Compound, System, Theory, Remark, Result
amorphous Al2O3 with 7.2 OH/nm², "reaction O-H* + MoO2Cl2 → O-MoO2Cl* + HCl at a full inhibitor layer of (diethylamino)trimethylsilane (bound by SiMe3(NEt2) + H* → SiC3H9* + C4H11N; 2.7 per nm²), 1.11 nm² slab cell, gas phase at 10 Pa", transition-state theory on rev-vdW-DF2//r2SCAN+rVV10, not checked against measurements; one patch of a glass that a learned potential made; the slab has a lower form; with estimated vibrations, Arrhenius activation energy for reaction from the adsorbed state (400 °C) 0.72 eV; log10 of the rate constant from the adsorbed state in s⁻¹ at 400 °C 7.8; log10(k_−1/s⁻¹) for the reverse step at 400 °C 8.7; log10 γ (γ = reaction probability per collision) at 400 °C -7.7
amorphous SiO2 with 4.1 OH per nm², "reaction ethanedithiol → C2H5S2* + H* (by S-H scission, opening one of the surface's Si-O bonds; ethanedithiol = 1,2-ethanedithiol), 1.45 nm² cell, gas at 10 Pa", transition-state theory on optB88-vdW//r2SCAN+rVV10, r2SCAN+rVV10 missed its lab check on sticking probabilities; one patch of a glass that a learned potential made; the slab has a lower form, "Arrhenius activation energy for reaction from the adsorbed state (250 °C) 1.48 eV; log10 of the rate constant from the adsorbed state in s⁻¹ at 250 °C -2.7; log10(k_−1/s⁻¹) for the reverse step at 250 °C 4.3; log10(forward TOF / s⁻¹) at 250 °C, without the back reaction -5.5"
amorphous HfO2 with 6.7 OH/nm², "reaction O-H* + HfI4 → O-HfI3* + HI at a full inhibitor layer of acetylacetone (enol) (bound by Hacac + OH* → C5H7O2* + H2O; 3.3 per nm²), less one molecule per cell,, 1.19 nm² slab cell, gas phase at 10 Pa", transition-state theory on HSE06-D3(BJ)//r2SCAN+rVV10, not checked against measurements; an unconfirmed saddle; one patch of a glass that a learned potential made; with estimated vibrations, Arrhenius activation energy for reaction from the adsorbed state (250 °C) 1.34 eV; log10 of the rate constant from the adsorbed state in s⁻¹ at 250 °C 0.2; log10(k_−1/s⁻¹) for the reverse step at 250 °C -0.6; log10 γ (γ = reaction probability per collision) at 250 °C 0.0
bare W(110), "reaction Mo(cht)(CO)3 → C10H7MoO3* + H* (by C-H scission; Mo(cht)(CO)3 = tricarbonyl(cycloheptatriene)molybdenum) at a full inhibitor layer of acetylacetone (enol) (bound by Hacac → C5H7O2* + ½ H2; 2.7 per nm²), less one molecule per cell,, 1.48 nm² cell, gas at 10 Pa", transition-state theory on optB88-vdW//r2SCAN+rVV10, not checked against measurements; with estimated vibrations, Arrhenius activation energy for reaction from the adsorbed state (250 °C) 0.54 eV; log10 of the rate constant from the adsorbed state in s⁻¹ at 250 °C 7.9; log10(k_−1/s⁻¹) for the reverse step at 250 °C 8.5; log10 γ (γ = reaction probability per collision) at 250 °C 0.0
clean Mo(110) surface, "reaction MoCl5 → MoCl4* + Cl* at a full inhibitor layer of 1-hexyne (bound by BuCCH → C6H9* + ½ H2; 5.9 per nm²), 1.54 nm² slab cell, gas phase at 10 Pa", transition-state theory on optB88-vdW//r2SCAN+rVV10, "not checked against measurements; a structure isn't fully relaxed; from a constrained structure, not a true saddle; the adsorbed precursor is ionized, so this holds only at about one per cell; the top may be a constrained point on the way into the layer; with estimated vibrations", Arrhenius activation energy for reaction from the adsorbed state (400 °C) 3.84 eV; log10 of the rate constant from the adsorbed state in s⁻¹ at 400 °C -16.7
hydroxylated m-ZrO2(-111) with 4.5 bridging OH/nm², "reaction [C4H10O3P]H* + Hf(NMe2)4 → [C4H10O3P]Hf(NMe2)3* + HNMe2 (Hf(NMe2)4 = tetrakis(dimethylamido)hafnium) at a full inhibitor layer of butylphosphonic acid (bound by BuPO3H2 + OH* → PC4H10O3* + H2O; 4.5 per nm²), less one molecule per cell,, 1.33 nm² slab cell, gas phase at 10 Pa", transition-state theory on optB88-vdW//r2SCAN+rVV10, "not checked against measurements; from a constrained structure, not a true saddle; the reference layer relaxed to a lower form; the top may be a constrained point on the way into the layer; with estimated vibrations", Arrhenius activation energy for reaction from the adsorbed state (250 °C) 0.08 eV; log10 of the rate constant from the adsorbed state in s⁻¹ at 250 °C 6.3; log10 γ (γ = reaction probability per collision) at 250 °C -2.8
clean (100)-oriented TiN surface, "reaction RuCp2 → C10H9Ru* + H* (by C-H scission, on the surface's metal atoms; RuCp2 = bis(cyclopentadienyl)ruthenium) at a full inhibitor layer of 3-hexyne (bound by hexyne → C6H9* + ½ H2; 2.8 per nm²), less one molecule per cell,, 1.78 nm² slab cell, gas phase at 10 Pa", transition-state theory on r2SCAN+rVV10, not checked against measurements; with estimated vibrations, Arrhenius activation energy for reaction from the adsorbed state (250 °C) 1.55 eV; log10(ν / s⁻¹) of the reaction out of the adsorbed state at 250 °C 12.8; log10 of the rate constant from the adsorbed state in s⁻¹ at 250 °C -2.2; log10(k_−1/s⁻¹) for the reverse step at 250 °C 5.2; log10 γ (γ = reaction probability per collision) at 250 °C -10.6
"(NH2 + H)/Si(100)-(2×1) (1 NH2 and 1 H per dimer, all NH2 on the same side of the row)", "reaction NH2* + aniline → NHPh* + NH3, 1.18 nm² slab cell, gas phase at 10 Pa", transition-state theory on HSE06-D3(BJ)//r2SCAN+rVV10, r2SCAN+rVV10 missed its lab check on sticking probabilities; with estimated vibrations, Arrhenius activation energy for reaction from the adsorbed state (250 °C) 1.38 eV; log10 of the rate constant from the adsorbed state in s⁻¹ at 250 °C -1.9; log10(k_−1/s⁻¹) for the reverse step at 250 °C -0.3; log10 γ (γ = reaction probability per collision) at 250 °C -12.8
"amorphous MoO3 slab with a surface OH density of 4.1 per nm², modeling the native oxide on molybdenum", "reaction O-H* + MoO2Cl2 → O-MoO2Cl* + HCl at a full inhibitor layer of 3-hexyne (bound by hexyne + H* → C6H11*; 2.7 per nm²), 1.46 nm² slab cell, gas phase at 10 Pa", transition-state theory on HSE06-D3(BJ)//r2SCAN+rVV10, "not checked against measurements; from a constrained structure, not a true saddle; one patch of a glass that a learned potential made; the products lie above the transition state; with estimated vibrations", Arrhenius activation energy for reaction from the adsorbed state (400 °C) 1.08 eV; log10 of the rate constant from the adsorbed state in s⁻¹ at 400 °C 5.2; log10 γ (γ = reaction probability per collision) at 400 °C -7.9
"amorphous Si3N4 with 4.3 NH2 and 4.3 NH per nm², carrying the product of N-H* + Mo(NMe2)4 → N-Mo(NMe2)3* + HNMe2", "reaction Mo(NMe2)3* + H2 → MoH(NMe2)2* + HNMe2, 1.16 nm² slab cell, gas phase at 10 Pa", transition-state theory on r2SCAN+rVV10, not checked against measurements; its edge-sharing tetrahedra may be unusually reactive; one patch of a glass that a learned potential made; the reference surface relaxed to a lower form; the slab has a lower form, Arrhenius activation energy for reaction from the adsorbed state (250 °C) 1.00 eV; log10(ν / s⁻¹) of the reaction out of the adsorbed state at 250 °C 13.2; log10 of the rate constant from the adsorbed state in s⁻¹ at 250 °C 3.6; log10 γ (γ = reaction probability per collision) at 250 °C -11.9
clean Ru(0001) surface, "reaction Ru(PhEt)(Et-chd) → Ru(PhEt)* + Et-chd* (Ru(PhEt)(Et-chd) = (1-ethyl-1,4-cyclohexadiene)(ethylbenzene)ruthenium) at a full inhibitor layer of trimethoxy(propyl)silane (bound by Si(nPr)(OMe)3 → SiC6H15O3* + ½ H2; 1.9 per nm²), 1.57 nm² slab cell, gas phase at 10 Pa", transition-state theory on r2SCAN+rVV10, "not checked against measurements; a higher saddle may lie on the way; from a constrained structure, not a true saddle; the inhibitors move aside, over an unknown barrier; with estimated vibrations", "Arrhenius activation energy for reaction from the adsorbed state (250 °C) 2.62 eV; log10(ν / s⁻¹) of the reaction out of the adsorbed state at 250 °C 15.0; log10 of the rate constant from the adsorbed state in s⁻¹ at 250 °C -10.3; log10(forward TOF / s⁻¹) at 250 °C, without the back reaction -18.1"
"AlN(0001), with NH2 on three in four of the top Al atoms and NH3 on the rest", "reaction Mo(MeCp)(CO)2(NO) → Mo(MeCp)(CO)(NO)* + CO (Mo(MeCp)(CO)2(NO) = dicarbonyl(methylcyclopentadienyl)(nitrosyl)molybdenum), 1.00 nm² cell, gas at 10 Pa", transition-state theory on ωB97M-V//r2SCAN+rVV10, r2SCAN+rVV10 missed its lab check on sticking probabilities; the polar slab has an unscreened field, Arrhenius activation energy for reaction from the adsorbed state (250 °C) 1.47 eV; log10 of the rate constant from the adsorbed state in s⁻¹ at 250 °C -1.4; log10(k_−1/s⁻¹) for the reverse step at 250 °C 4.2; log10 γ (γ = reaction probability per collision) at 250 °C -12.9